Within r2SCAN, the neutral point defect V_Ni in cubic NiSi2 (No. 225) is found to have a vacancy-induced change in total magnetic moment of 0.00 Bohr magnetons.
Within r2SCAN, the neutral point defect V_O in monoclinic CdZn7O8 (No. 8) is found to have a vacancy-induced change in total magnetic moment of 0.00 Bohr magnetons.
Within r2SCAN+rVV10, the neutral point defect V_Sb in rhombohedral Sb2AsTe (No. 166) is found to have a vacancy-induced change in total magnetic moment of 0.00 Bohr magnetons.
Within r2SCAN, the neutral point defect V_S in cubic Li4Zr3S8 (No. 213) is found to have a vacancy-induced change in total magnetic moment of 1.31 Bohr magnetons.
A neutral O vacancy in VSbO4 (I41md) was studied in r2SCAN, where its vacancy-induced change in total magnetic moment equals -2 Bohr magnetons.
Within r2SCAN, the neutral point defect V_O in scheelite-type CaWO4 is found to have a vacancy-induced change in total magnetic moment of 0.00 Bohr magnetons.
The neutral point defect V_Hg in monoclinic Ag2HgSnTe2Se2 (No. 5) was studied in r2SCAN+rVV10, where its vacancy-induced change in total magnetic moment equals 0.00 Bohr magnetons.
Within r2SCAN+rVV10, the neutral point defect V_Mo in triclinic RuMo2Se4 (No. 2) is found to have a vacancy-induced change in total magnetic moment of 0.00 Bohr magnetons.
Within r2SCAN, the neutral point defect V_O in monoclinic Gd2GeO5 (No. 14) is found to have a vacancy-induced change in total magnetic moment of 0.00 Bohr magnetons.
Within r2SCAN, the neutral point defect V_O in rhombohedral LaAgO2 (No. 166) is found to have a vacancy-induced change in total magnetic moment of 0.00 Bohr magnetons.
Within r2SCAN+U, a neutral Mo vacancy in V3MoO6 (R3) is found to have a vacancy-induced change in total magnetic moment of 0.00 Bohr magnetons.
Within r2SCAN, the neutral point defect V_O in orthorhombic La3Ni2O7 (No. 63) is found to have a vacancy-induced change in total magnetic moment of 2 Bohr magnetons.
Within r2SCAN, a neutral Ti vacancy in TiIr3Al2 (P-3m1) is found to have a vacancy-induced change in total magnetic moment of -4.02 Bohr magnetons.
A neutral N vacancy in Si2ON2 (Cmc21) was studied in r2SCANh, where its vacancy-induced change in total magnetic moment equals 1 Bohr magnetons.
Within r2SCAN, the neutral point defect V_As in cubic RhAsS (No. 198) is found to have a vacancy-induced change in total magnetic moment of 0.96 Bohr magnetons.
The neutral point defect V_Ni in tetragonal Rb2NiO2 (No. 139) was studied in r2SCAN+U, where its vacancy-induced change in total magnetic moment equals 2 Bohr magnetons.
Within r2SCAN+U, the neutral point defect V_Ti in triclinic MgCdZnMnTi4O12 (No. 1) is found to have a vacancy-induced change in total magnetic moment of 0.00 Bohr magnetons.
The neutral point defect V_Hf in cubic HfOS (No. 198) was studied in r2SCAN, where its vacancy-induced change in total magnetic moment equals 0.00 Bohr magnetons.
The neutral point defect V_O in monoclinic Dy2MgTiO6 (No. 14) was studied in r2SCAN0 (remark: 4f moments left out), where its vacancy-induced change in total magnetic moment equals 0.00 Bohr magnetons.
The neutral point defect V_Ag in monoclinic AgCdInSe3 (No. 9) was studied in r2SCAN+rVV10, where its vacancy-induced change in total magnetic moment equals 0.00 Bohr magnetons.
Within r2SCAN, the neutral point defect V_N in tetragonal CaNiBN (No. 129) is found to have a vacancy-induced change in total magnetic moment of 0.00 Bohr magnetons.
The neutral point defect V_O in cubic Ca3In2Ge3O12 (No. 230) was studied in r2SCAN, where its vacancy-induced change in total magnetic moment equals 0.00 Bohr magnetons.
The neutral point defect v_O in cubic NdMn3V4O12 (No. 204) was studied in r2SCAN (remark: 4f moments left out), where its vacancy-induced change in total magnetic moment equals 0.00 Bohr magnetons.
Within r2SCAN, the neutral point defect V_Sb in monoclinic Pt3Sn2Sb4 (No. 6) is found to have a vacancy-induced change in total magnetic moment of 0.00 Bohr magnetons.
Within r2SCAN, the neutral point defect v_Ta in trigonal TaVI6 (No. 162) is found to have a vacancy-induced change in total magnetic moment of 0.37 Bohr magnetons.
Within r2SCAN, the neutral point defect V_O in orthorhombic Ti3Sn2O10 (No. 35) is found to have a vacancy-induced change in total magnetic moment of 0.00 Bohr magnetons.
The neutral point defect V_O in tetragonal Gd2BiO2 (No. 139) was studied in r2SCAN, where its vacancy-induced change in total magnetic moment equals 0.00 Bohr magnetons.
The neutral point defect V_As in orthorhombic CuPdAsSe2 (No. 36) was studied in r2SCAN+rVV10, where its vacancy-induced change in total magnetic moment equals 0.00 Bohr magnetons.
Within r2SCAN+rVV10, a neutral Pb vacancy in Na2Pb2S3 (C2/m) is found to have a vacancy-induced change in total magnetic moment of 0.00 Bohr magnetons.
Within r2SCAN+rVV10, the neutral point defect V_Bi in monoclinic LaBi3S6 (No. 11) is found to have a vacancy-induced change in total magnetic moment of 0.00 Bohr magnetons.
Within r2SCAN, a neutral Tb vacancy in Tb2MgPt2 (P4/mbm) (remark: 4f moments left out) is found to have a vacancy-induced change in total magnetic moment of 0.00 Bohr magnetons.
Within r2SCAN+rVV10, the neutral point defect V_Bi in tetragonal CaRhBi2 (No. 129) is found to have a vacancy-induced change in total magnetic moment of 0.01 Bohr magnetons.